- the reaction CHC* + O* → C2* + OH* on Rh(100): rev-vdW-DF2 (remark: this method missed its lab check) E_a relative to separately adsorbed reactants 1.20 eV
- surface step Ru(CO)5* + O* → Ru(CO)4* + CO2* on an Ru(0001) slab carrying 5.0 preadsorbed O atoms per nm², lateral cell area: 1.59 nm²: RPBE//rev-vdW-DF2 (remark: a ligand is bound by another atom than usual; an adsorbed state may be short-lived; the barrier may be far too high, as the path may not begin at the reactant's lowest pose) E_a relative to separately adsorbed reactants 1.93 eV
- the reaction CC(O)CCHO* + O* → CC(O)CCO* + OH* on Ir(100): RPBE//rev-vdW-DF2 (remark: a much lower path may exist) E_a relative to separately adsorbed reactants 1.17 eV
- surface reaction of adsorbed MoO2Br2 with adsorbed Si, giving adsorbed MoO2Br and SiBr, on the mixed Mo/Si-terminated (110) face of tetragonal MoSi2: r²SCAN+rVV10//rev-vdW-DF2 (remark: the same calculation in rev-vdW-DF2 missed its lab check) E_a relative to separately adsorbed reactants 1.01 eV
- reaction Zr(CH3)Cp2Cl* + H* → ZrCp2Cl* + CH4* on Al-terminated D023-ZrAl3(110): rev-vdW-DF2 (remark: this method missed its lab check; a lower minimum lies just before the saddle) E_a relative to separately adsorbed reactants 0.64 eV